First-principles data

amorphous HfO2 with a surface fluorine density of 6.7 nm⁻², surface O atom (bonded to 4 Hf; 3.6 Å below the adsorbate-free surface's top heavy atom) beside intact adsorbed HfCl4, surface coverage 0.84 nm⁻² by r2SCAN+rVV10 (remark: one small patch, and a learned potential made the glass; the surface is metastable, as it has a lower form; a bond of the surface opens) -> shortest bond length O-Hf 2.02 Å, longest bond length O-Hf 2.53 Å